Calculated properties

Q: What does PBEsol ΔSCF on r2SCAN geometries give for a nearest-neighbor In_Si–Ni_i pair in diamond cubic silicon (Fd-3m) (charge -1, atom: Ni with 6 Si at 2.32 to 2.37 Å and 1 In at 3.07 Å, part of the defect) (remark: such values missed their lab check, which had only other elements; one k-point can split like atoms by about 0.3 eV)?
A: The Ni 2p XPS chemical shift vs. interstitial Ni (q = 0) is -0.37 eV.